Simulation summary

mTASK run on ScCsSe2O8 [P-3m1, #164] (remark: doubtful) finished: directionally averaged hole effective mass (harmonic mean) = 3.397 m_e
DFT (PBEsol) run on Al7P2As3Sb2 [Cm, #8], constrained to the Ga7P2As3Sb2 lattice finished: directionally averaged hole effective mass (harmonic mean) = 0.302 m_e